When the (110) surface of tetragonal PaCl₄ in I4₁/amd (slab thickness = 8.8 Å) is calculated with HISS, the net moment is 0.20 μB/atom.
When neutral interstitial H (Hᵢ) in orthorhombic ordered W₀.₀₆₂₅Mo₀.₉₃₇₅ in Cmmm (32-atom cell, W-rich growth conditions) is calculated with PET-MAD-S 1.6 (machine-learned potential), the defect formation energy is 0.46 eV.
When the (0001) surface of rhombohedral Pt₃Te₈ in R3̄ (slab thickness = 10.8 Å) is calculated with GGA-PBEsol, the work function is 4.64 eV.
When Sb on the Bi site (Sb_Bi) (3-fold site) in rhombohedral Bi₄As₃ in R3̄m (1 in every 16 substituted) is calculated with r²SCAN (remark: doubtful: the cells may differ in a second way, such as a distortion that only some of them made, so their differences needn't come from the stated change), the density of states within about 0.4 eV of the Fermi level is 0.399 states/eV per atom.
We ran r2SCAN+SOC on the (001) surface of monoclinic InLa₈Mg₂ in C2/m (slab thickness = 7.6 Å) (remark: doubtful: it includes the strain energy of another functional's geometry) and found that its surface energy is 0.90 J/m2.
We ran HSE on the (11-20) surface of V4N2PAs in P-6m2 (6.0 Å film) and found that its density of states within about 0.2 eV of the Fermi level is 0.407 states/eV per atom.
When the (110) surface of Zr2Pd2AlSb in I-42d (11.0 Å film) is calculated with DFT-LDA (remark: doubtful: it includes the strain energy of another functional's geometry), the surface energy is 1.95 J/m2.
When Zn on the Pd site (Zn_Pd) in cubic PdSe₂ (1 in every 8 substituted) is calculated with r²SCAN, the density of states within about 0.4 eV of the Fermi level is 0.534 states/eV per atom.